{"formula": "Ni2Ag3", "sg": "R-3m", "case": "on the lattice of Pt2Ag3", "xc": "r²SCAN", "average nearest-neighbour interatomic distance [Å]": 2.803, "⟨d_NN⟩ (Ni site, 12-fold coordination) [Å]": 2.806}